First-principles data

BWO [Aea2]
functional: r2SCAN meta-GGA
net moment: 0.00 μB/atom

Hf3Ni2Sn3 [Cmcm]
functional: GGA-PBE
net moment: 0.00 μB/atom